compound, symmetry, method, result
Ga10NiCe2 (107) surface, "I4/mmm, No. 139", r²SCAN, work function 4.3 eV
Mo7RhSe16, "P1, No. 1", r2SCAN+rVV10, energy of formation -0.6 eV per atom
RuThAsN, "P4/nmm, No. 129", r²SCAN, share of the equilibrium shape on {001} 10 %
GeSiS4 (100) surface, "P21/c, No. 14", r2SCAN+rVV10, surface energy 0.1 J/m²